DFT results

formula	system	theory	remark	energy of the transition state relative to the neutral passivated site alone and NH3 in the gas [eV]
a Ge dangling bond (backed by two Ge and one O) near the interface of GeO2 on Ge(001)	0.9 Å into the Ge from interface 1, total charge 0, reaction: Ge-H + NH3 → Ge-NH2 + H2	HSE06	one path at one site in one model; the bonds that change differ from those named; an end point may not be fully relaxed; may include a change elsewhere in the stack; more than one step, with one saddle converged; not checked against measurements	2.23
a Ga dangling bond (backed by three N) near the interface of SiO2 on the polar faces of Al0.25Ga0.75N	0.6 Å into the Al0.25Ga0.75N from interface 1, the metal face, (0001), of Al0.25Ga0.75N against SiO2, total charge 0, reaction: among the atoms of Ga-H + NH3, a step that breaks Ga-H, Ga-O and N-H and forms Al-N, Al-H, Ga-O and H-H	HISS	one path at one site in one model; a more direct path may be much lower; the H2 is bound to the site; not checked against measurements	0.23